Calculated properties

r2SCAN+rVV10 run on tetragonal RbCaAs (P4/nmm) finished: mean electron mass = 0.27 electron masses